According to RPBE on rescaled r2SCAN geometries, F trapped at a vacancy of B in TaB2 (P6/mmm) (remark: not checked against measurements; the real crystal is probably full of vacancies, unlike this ideal one) has a log₁₀ cv for 50% F trapping at 100 °C (cv in vacancies per host atom) of -24.8, a log₁₀ cv for 50% F trapping at 400 °C (cv in vacancies per host atom) of -14.1 and a log₁₀ cv for 50% F trapping at 800 °C (cv in vacancies per host atom) of -9.1.

At the PBEsol on rescaled r2SCAN geometries level, F bound to the V vacancy in vanadium nitride (VN) (P-6m2, #187) (remark: not checked against measurements) shows a log₁₀ cv for 50% F trapping at 100 °C (cv in vacancies per host atom) of -36.3, a log₁₀ cv for 50% F trapping at 400 °C (cv in vacancies per host atom) of -20.6 and a log₁₀ cv for 50% F trapping at 800 °C (cv in vacancies per host atom) of -13.3.

According to PBEsol on rescaled r2SCAN geometries, F bound to the C vacancy in ditungsten carbide (W2C) (P-31m, #162) (lowest-energy C site) (remark: not checked against measurements; includes the vacancy's move to another kind of site) has a log₁₀ cv for 50% F trapping at 100 °C (cv in vacancies per host atom) of -0.1, a log₁₀ cv for 50% F trapping at 400 °C (cv in vacancies per host atom) of -0.2 and a log₁₀ cv for 50% F trapping at 800 °C (cv in vacancies per host atom) of -0.2.

At the PBEsol on rescaled r2SCAN geometries level, F bound to the Ta vacancy in TiTaN2 (I4_1/amd, #141) (remark: not checked against measurements; the real crystal is probably full of vacancies, unlike this ideal one; the lone vacancy reconstructs, with one Ti atom moved from its own site to a site of Ta) shows a log₁₀ cv for 50% F trapping at 100 °C (cv in vacancies per host atom) of -28.1, a log₁₀ cv for 50% F trapping at 400 °C (cv in vacancies per host atom) of -15.5 and a log₁₀ cv for 50% F trapping at 800 °C (cv in vacancies per host atom) of -9.7.

According to PBEsol on rescaled r2SCAN geometries, F bound to the Ta vacancy in Ta4N5 (I4/m, #87) (remark: not checked against measurements) has a log₁₀ cv for 50% F trapping at 100 °C (cv in vacancies per host atom) of -15.6, a log₁₀ cv for 50% F trapping at 400 °C (cv in vacancies per host atom) of -8.8 and a log₁₀ cv for 50% F trapping at 800 °C (cv in vacancies per host atom) of -5.6.